Computed values

Calculations on CH2OH adsorbed on Si-terminated tetragonal MoSi2(112) with rev-vdW-DF2 (remark: this method missed its lab check) yield an E_form (ref. CH4(g), H2O(g), H2(g)) of 0.64 eV.